Computed values

the reaction cyclo[CCCH(O)CHCHCH]* → CHCHCHCCCHO* on Ru(10-11) by RPBE//rev-vdW-DF2 (remark: not checked against measurements) -> reaction energy (each species adsorbed separately) -0.80 eV